Computed values

Formula & Symmetry & Theory & Result \\
\hline
C12H2F8N2 & P21/c & r2SCAN+rVV10 & m*_h,∥c 14 m_e; b-axis hole mass m_h,b 14 m_e \\
KTlOsF₆ & C2 & r²SCAN & hole mass m_h at 21 degrees from [101] 17 m_e; b-axis hole mass m_h,b 43 m_e \\
K2Ti2O3Se2 & C2/m & r²SCAN & b-axis hole mass m_h,b 0.52 m_e; hole eff. mass (17° from bc-plane normal) 4.9 m_e; hole effective mass m_h* at 17° from [001] 7.0 m_e \\
C₁₃H₁₃F₂IN₂ & P-1 & r2SCAN+rVV10 & hole mass m_h at 21 degrees from [11−1] 13 m_e; hole mass m_h at 5 degrees from [1−11] 15 m_e \\
Sr₂HfTe₄ & Pbam & r2SCAN+rVV10 & b-axis hole mass m_h,b 0.36 m_e; m*_h,∥c 0.45 m_e; m_h* (∥ a) 0.88 m_e \\
Tl₂Pt₃SnS₆ & P-3m1 & r²SCAN & m_h (∥ ab) 2.6 m_e; m*_h,∥c 1.0 m_e \\
SrYMnSe₄ & P2₁/m & r2SCAN+rVV10 & b-axis hole mass m_h,b 0.12 m_e; hole eff. mass (22° from bc-plane normal) 7.0 m_e; hole mass m_h at 10 degrees from [10−1] 27 m_e \\
KTcF₅ & C2/c & r²SCAN & m_h* (∥ a) 20 m_e; b-axis hole mass m_h,b 30 m_e \\
TlV₅Se₈ & Cm & r²SCAN & hole effective mass m_h* at 3° from the (001) normal 1.9 m_e; b-axis hole mass m_h,b 5.2 m_e; valence-band hole effective mass at an angle of 3° to a 5.2 m_e \\
BiCuS₃ & Pnma & r²SCAN & b-axis hole mass m_h,b 0.16 m_e; m*_h,∥c 0.18 m_e; m_h* (∥ a) 0.50 m_e \\
K₃TaF₈ & P6₃mc & r²SCAN & m*_h,∥c 1.6 m_e \\
C₆H₈N₁₂Zn & P-1 & r2SCAN+rVV10 & effective hole mass along a direction 3 degrees from the crystallographic b axis 7.3 m_e \\
RbBa2ReN4 & Pmn21 & r²SCAN & m_h* (∥ a) 3.5 m_e; m*_h,∥c 3.9 m_e; b-axis hole mass m_h,b 12 m_e \\
tetragonal RbCrF3 perovskite & I4/mcm & r2SCAN+U & m_h (∥ ab) 4.8 m_e; m*_h,∥c 26 m_e \\
Rb₃GaSe₃ & C2/m & r2SCAN+rVV10 & hole eff. mass (20° from bc-plane normal) 2.7 m_e; b-axis hole mass m_h,b 2.9 m_e; hole effective mass m_h* at 20° from [001] 8.4 m_e \\
Na₃BaSr₂Sb₂As & Amm2 & r2SCAN+rVV10 & m_h* (∥ a) 0.16 m_e; b-axis hole mass m_h,b 1.3 m_e; m*_h,∥c 2.0 m_e \\